{"formula": "BeHg2Zn2Se5", "sg": "I-4m2, No. 119", "xc": "r2SCAN", "electron effective mass [m_0]": 0.09}
{"formula": "RbTlSe", "sg": "R3m", "xc": "r²SCAN+D3(BJ)-ATM", "remark": "without LO-TO splitting", "highest-frequency Γ mode without LO–TO splitting [cm-1]": 134}
{"formula": "MnPd5", "sg": "P-62m, No. 189", "xc": "r2SCAN", "remark": "not the ground state", "polycrystalline shear wave velocity [km/s]": 2.187, "elastic-constant Debye temperature TD [K]": 297.5}
{"formula": "Ir2AgAuSn8", "sg": "I4/mmm", "case": "+4.5% shear strain between [001] and [100]", "xc": "rMS-RPBEl", "DOS within ~0.4 eV of EF [states/eV per atom]": 0.413}
{"formula": "ordered LiBa0.5Ca0.5As", "sg": "P-3m1, No. 164", "xc": "r²SCAN+SOC", "harmonic average of the effective mass of holes over crystal directions [m_0]": 0.231}
{"formula": "YRhCuSi2", "sg": "I-4m2, No. 119", "xc": "r2SCAN", "density [g/cm³]": 6.467, "mean nearest-neighbor separation [angstrom]": 2.521, "lattice parameter along the a axis [angstrom]": 4.021, "unit-cell parameter c [angstrom]": 9.895, "average of the 4 shortest interatomic distances from the Rh site [angstrom]": 2.387}
{"formula": "NiGaSb", "sg": "R-3m, No. 166", "xc": "PBEsol+DMFT", "computed bandgap energy [eV]": 0.00}
{"formula": "Mn4CP", "sg": "I422", "xc": "PBEsol", "minimum optical phonon frequency ω_min at the Γ point (imaginary modes negative) [cm-1]": 106.1}